Ga3P2As (space group Imm2) / PET-OMat-S (machine-learned potential) / Debye temperature from elastic constants: 379.5 K